First-principles data

DFT (r2SCAN) run on AlGa6La in P4/mmm, #123 finished: cell parameter a = 4.666 angstrom, unit-cell parameter c = 7.335 angstrom